hydroxylated (-111) surface of monoclinic HfO<sub>2</sub> with terminal and bridging OH coverages of 2.3 and 2.3 nm⁻², respectively, tricarbonyl(trimethylenemethane)ruthenium adsorbed, 1.31 nm² cell, gas at 10 Pa | transition-state theory on rev-vdW-DF2//r²SCAN+rVV10 (remark: not checked against measurements) | log10 of the equilibrium fractional coverage by the intact molecule, ignoring reactions (250 °C): -8.3
hydroxylated wurtzite ZnO(0001) (5.6 bridging OH/nm²), bis(ethylcyclopentadienyl)ruthenium adsorbed on a full inhibitor layer of butanethiol (bound by BuSH + OH* → C4H9S* + H2O; 5.5 per nm²), 1.44 nm² cell, gas at 10 Pa | transition-state theory on HSE06-D3(BJ)//r²SCAN+rVV10 (remark: not checked against measurements; the polar slab has an unscreened field; with estimated vibrations) | log10 of the equilibrium fractional coverage by the intact molecule, ignoring reactions (250 °C): -10.5
amorphous Si<sub>3</sub>N<sub>4</sub> with 4.3 NH<sub>2</sub> and 4.3 NH per 100 Å² of surface, Si(NCO)4 adsorbed, 1.16 nm² cell, gas at 10 Pa | transition-state theory on optB88-vdW//r²SCAN+rVV10 (remark: not checked against measurements; one patch of a glass that a learned potential made; the slab has a lower form) | log10 of the equilibrium fractional coverage by the intact molecule, ignoring reactions (250 °C): -6.0
Ge(100)-(2×1), with one H on each dimer atom, SiHCl3 adsorbed, 1.28 nm² cell, gas at 10 Pa | transition-state theory on HSE06-D3(BJ)//r²SCAN+rVV10 (remark: not checked against measurements) | log10 of the equilibrium fractional coverage by the intact molecule, ignoring reactions (250 °C): -8.3